Calculated properties

crystal	symmetry	theory	cell volume per atom [A^3/atom]
TlFeNpO<sub>6</sub>	P-31c, trigonal	r2SCAN+U	13.1
VOF2	P31	r2SCAN+U	12.5